{"compound": "tetragonal WTiCN", "space_group": "I4₁md, tetragonal", "method": "PET-OMat-S (machine-learned potential)", "elastic constant C44 [GPa]": 93.76, "Poisson's ratio (Hill average)": 0.291, "longitudinal speed of sound in a polycrystal [km/s]": 6.620, "transverse speed of sound in a polycrystal [km/s]": 3.594, "elastic Debye temperature [K]": 550.2}
{"compound": "L12 AgPd₃", "method": "PBEsol+DMFT", "largest lasting moment of a d shell in the paramagnet [μB]": 0.091, "largest instantaneous moment of a d shell [μB]": 0.680, "mass enhancement of the quasiparticles": 1.194}